Computed values

Compound, Symmetry, System, Functional, Remark, Result
triclinic Zn2HgSnTe2Se2, "P1, No. 1", -, DFT (PBEsol), -, formation energy per atom -0.3 eV/atom
orthorhombic V3CP, "Cmcm, No. 63", "(001) biaxial strain, ε = -0.5%", PBEsol+DMFT, -, largest long-lived d-shell local moment in the paramagnetic state 0.166 μ_B; highest instantaneous on-site magnetic moment of the d electrons 1.813 μ_B; mass enhancement m*/m 1.230
Ca3SiO5, I4/mcm, -, MVS, -, computed Eg (direct) 4.932 eV
tetragonal K3SiBr7, "P4/mbm, No. 127", -, SevenNet-l3i5 (machine-learned potential), without LO-TO splitting, highest Γ-point phonon frequency 343 cm-1